HSE06+SOC gives free carriers (electrons) in orthorhombic AgPtAsS2 in Cmc21 a Seebeck coefficient at 900 K (doping 1e+18 per cm³) of -321 μV/K, a Seebeck coefficient at 900 K (doping 1e+19 per cm³) of -448 μV/K, a Seebeck coefficient at 900 K (doping 1e+20 per cm³) of -274 μV/K and a Seebeck coefficient at 900 K (doping 1e+21 per cm³) of -126 μV/K.